Simulation summary

With DFT-PBEsol, we obtain for Cl at a vacancy of Cu near Cu on Al's site in Al3Cu2 [No. 164] (replacing one 1a Al atom) (remark: not checked against measurements) a formation energy relative to that of off-center Cl on Al's site, at the 1a Al site of -0.27 eV.